DFT results

compound & space group & case & method & remark & isotropic ¹⁷O hyperfine coupling a [MHz] & axial ¹⁷O hyperfine coupling b (A∥ = a + 2b) [MHz] & quadrupole coupling eQVzz/h of ¹⁷O [MHz] & net spin on the atom (in its Voronoi cell) [electrons] \\
\hline
IGZO (InGaZnO₄) & P2/m & Li–N defect pair (Li_Zn–N_O), Ga and Zn ordered in rows, charge +1, spin 1/2, on the O site with 2 Ga and 2 Zn at a mean 2.03 Å, about C1 symmetry, nucleus: O with 1 N at 1.35 Å and 1 In at 2.16 Å, 1.35 Å from the atom with the most spin & PBEsol on HSE06 geometries & this charge is never the stable one & -15.3 & -56.5 & -10.8 & 0.340 \\